DFT results

With rVV10, we obtain for a free-standing 2D crystal of tetragonal H4IP (No. 129) (3 monolayers) a CBM depth below vacuum of 3.77 eV.
Calculations on the (110) surface of HfCu2 (I4/mmm) (11.5 Å film) with vdW-DF-cx yield an electronic DOS in a window of about ±0.2 eV centered on the Fermi energy of 0.477 states/eV per atom.
With HSE12s, we obtain for the (11-20) surface of CrNbCN (R3m) (9.2 Å film) (remark: doubtful: it includes the strain energy of another functional's geometry) a surface energy σ of 4.01 J/m².
Calculations on monoclinic NbPd6Pt2 (No. 12) with HSE06 (remark: doubtful: it includes the strain energy of another functional's geometry) yield an enthalpy of formation of -0.41 eV atom⁻¹.
With LDA, we obtain for Ge incorporated on the Pb sublattice in tetragonal perovskite lead titanium oxide (substitution level 1/8) (remark: doubtful: it relaxed to a cell whose proportions differ from the given one's by over 8%) a substitutional energy of 0.52 eV.
Calculations on B substituting for C (site 2 of 3) in Ti4W4C5 (R3m) (1 in 10) with PBEsol yield an electronic DOS in a window of about ±0.4 eV centered on the Fermi energy of 0.448 states/eV per atom.
With HSE06, we obtain for neutral antisite Tl on the Zr sublattice in orthorhombic CdF7TlZr (No. 63) (40-atom cell, μi = μi(pure element)) (remark: doubtful: it includes the strain energy of another functional's geometry) an energy of formation of 12.87 eV.
With HSE06, we obtain for the (110) face of tetragonal PtRh2V3 (No. 123) (t_film = 3.8 Å) an electronic DOS in a window of about ±0.2 eV centered on the Fermi energy of 0.861 states/eV per atom.
Calculations on a neutral C-on-N antisite (site 2 of 2) in Zr8Ge2C3N3 (P-3m1) (48-atom cell, from the pure elements) with r2SCAN yield an energy of formation of 1.20 eV.
With r2SCAN+D3(BJ)-ATM, we obtain for the (110) face of tetragonal CuScY (No. 107) (t_film = 14.1 Å) an electronic DOS in a window of about ±0.2 eV centered on the Fermi energy of 1.152 states/eV per atom.
Calculations on orthorhombic LaNi2Pd2Pt (No. 65) with r2SCAN+rVV10 yield an average volume per atom of 16.5 Å^3/atom.
Calculations on rhombohedral Ag3Ni3Sn2 (No. 166) with MACE-MPA-0 (machine-learned potential) yield an enthalpy of formation of -0.01 eV atom⁻¹.
Calculations on Lu incorporated on the Nb sublattice in CuAu-type IrNb (dopant: Lu, 12.5%) with HSE06 yield an electronic DOS in a window of about ±0.4 eV centered on the Fermi energy of 0.542 states/eV per atom.
With r2SCAN-L, we obtain for Mo incorporated on the vanadium sublattice in trigonal NbPV (No. 157) (substitution level 1/9) an electronic DOS in a window of about ±0.4 eV centered on the Fermi energy of 0.576 states/eV per atom.
With LDA, we obtain for orthorhombic Sn7Y3 (No. 65) an electronic DOS in a window of about ±0.4 eV centered on the Fermi energy of 0.410 states/eV per atom.
Calculations on As incorporated on the O sublattice in tetragonal MgSeO4 (magnesium selenate) (No. 82) (substitution level 1/16) with PBEsol+SOC yield a net spin magnetization integrated over the cell of 0.998 Bohr magnetons, a maximum spin magnetic moment on a single atom of 0.394 Bohr magnetons and a max. abs. orbital moment on a single atom of 0.016 Bohr magnetons.
Calculations on monoclinic CoMo2W2 (No. 8) with HSE06 (remark: doubtful: it includes the strain energy of another functional's geometry) yield an enthalpy of formation of 0.14 eV atom⁻¹.
Calculations on rhombohedral Co2CuNi (No. 160) with HSE12s yield an electronic DOS in a window of about ±0.2 eV centered on the Fermi energy of 0.278 states/eV per atom, a spin polarization P close to the Fermi level of -28.72 % and a maximum spin magnetic moment on a single atom of 2.200 Bohr magnetons.
With r2SCAN, we obtain for Ti incorporated on the Zr sublattice in rhombohedral C2TaZr (No. 166) (substitution level 1/8) a substitutional energy of 0.29 eV.
Calculations on a neutral Ga monovacancy (site 1 of 3) in tetragonal Ga4Pt3SnSr2 (No. 115) (supercell of 30 atoms) with PBEsol yield an electronic DOS in a window of about ±0.4 eV centered on the Fermi energy of 0.437 states/eV per atom.
Calculations on a neutral In monovacancy in orthorhombic AlCu2InO4 (No. 51) (32-atom cell, μi = μi(pure element)) with HSE06 (remark: doubtful: it includes the strain energy of another functional's geometry) yield an energy of formation of 6.75 eV.
Calculations on the (001) surface of La3In2Ga2 (C2/m) (7.8 Å film) with r2SCAN yield a surface energy σ of 0.86 J/m².
Calculations on monoclinic BrHIK (No. 6) with HSE06 yield a theoretical widest band gap in the vicinity of the Fermi level of 4.791 eV and a theoretical occupied-unoccupied gap of 4.791 eV.
Calculations on tetragonal AlLa5Mg4 (No. 123) with r2SCAN yield a lattice parameter along the a axis of 3.924 Å, a c-axis length of 19.97 Å, a mass per unit volume of 4.422 g cm⁻³, an average nearest-neighbor distance of 3.394 Å and a min. internuclear distance of 3.306 Å.